A C atom (bonded to 2 H, N and C; one of 4 alike) of intact adsorbed SiH2(NEt2)2 on amorphous SiO2 after drying, with 1.4 free OH/nm² and exposed, strained Si centers (coverage 0.69 per nm²) was studied in PBEsol ΔSCF on r2SCAN+rVV10 geometries (remark: not checked against measurements; one small patch, and a learned potential made the glass; the surface is metastable, as it has a lower form; at best metastable, as a reacted form is lower), where its C 1s XPS binding-energy shift from gaseous BDEAS C bonded to 2 H, N and C equals 0.86 eV.
A C atom (in C2H5Zn; bonded to 3 H and C) of the adsorbed product of the step O-H* + ZnEt2 → O-ZnEt* + C2H6 on hydroxyl-covered m-HfO2(-111) with terminal OH at 2.3/nm², bridging OH at 2.3/nm² and H2O at 2.3/nm² (coverage 0.76 per nm²) was studied in HSE06 ΔSCF on r2SCAN+rVV10 geometries (remark: not checked against measurements; the product may have lower forms), where its C 1s binding energy shift vs. C bonded to 3 H and C in gas-phase DEZ equals -0.89 eV.
Within r2SCAN ΔSCF on r2SCAN+rVV10 geometries, a C atom (bonded to 2 H, N and C; 3.3 Å above the adsorbate-free surface's top heavy atom; one of 2 alike) of intact adsorbed Ta(NtBu)(NEt2)3 on clean α-Al2O3(0001) surface (coverage 0.73 per nm²) (remark: not checked against measurements; partly dissociated, with a bond stretched by over 18%) is found to have a core-level C 1s binding-energy shift (relative to C bonded to 2 H, N and C in gaseous Ta(NtBu)(NEt2)3, a mean over 6 such atoms) of -0.08 eV, an initial-state part of the C 1s shift (relative to C bonded to 2 H, N and C in gaseous Ta(NtBu)(NEt2)3, a mean over 6 such atoms) of 0.81 eV and a final-state (screening) part of the C 1s shift (relative to C bonded to 2 H, N and C in gaseous Ta(NtBu)(NEt2)3, a mean over 6 such atoms) of -0.89 eV.
Within PBEsol ΔSCF on r2SCAN+rVV10 geometries, a C atom (in C2H5; bonded to 2 H and C, and to Si of the surface) of reacted ZnEt2 (split into C2H5Zn (on N) and C2H5 (on Si)) on bare β-Si3N4(10-10) (coverage 0.76 per nm²) (remark: not checked against measurements; other products may be lower) is found to have a C 1s XPS binding-energy shift relative to C bonded to 2 H, C and Zn in gas-phase DEZn of 0.35 eV.